Simulation summary

We ran DFT-PBEsol on tetragonal FeGa3 (space group P42/mnm) (sheared by +2.25% between the [100] and [001] axes) and found that its hole effective mass (harmonic mean over directions) is 1.451 m₀, its energy relative to the unstrained structure is 2.212 meV per atom and its shear component of the stress tensor is 2.022 GPa.